| formula | case | method | remark | ionisation energy of occupied level 10, counted from the highest, degenerate levels grouped [eV] | ionisation energy of occupied level 11, counted from the highest, degenerate levels grouped [eV] | ionisation energy of occupied level 12, counted from the highest, degenerate levels grouped [eV] |
|---|---|---|---|---|---|---|
| gaseous GeCl3(OSiH3) | name: trichloro(siloxy)germane | G0W0@ωB97X-D3(BJ)//ωB97X-D3(BJ) | not checked against measurements | 25.5 | 26.6 | 31.2 |
| gaseous GeH3(NMe2) | name: (dimethylamino)germane | G0W0@ωB97X-D3(BJ)//ωB97X-D3(BJ) | not checked against measurements | 20.6 | 22.9 | 27.6 |